## RbLuO2 (P63/mmc, No. 194)
PBEsol results
remark: without LO-TO splitting
maximum zone-center phonon frequency (no LO-TO splitting): 489 cm^-1

## Mg3ScGaO6 (R3m, No. 160)
PBEsol results
E_form: -2.72 eV/atom

## FrTl2TaO4 (I-42m, No. 121)
mBJ results
directionally averaged hole effective mass (harmonic mean): 0.962 mₑ

## Sc6Co2NiPt3 (I4mm, No. 107)
PET-OMat-S (machine-learned potential) results
average volume per atom: 16.8 A^3/atom